We ran r2SCAN+rVV10 on AuSn4Sb2 in C2/m and found that its interband ε2 (3 eV) is 17 and its interband ε2 (5 eV) is 5.3.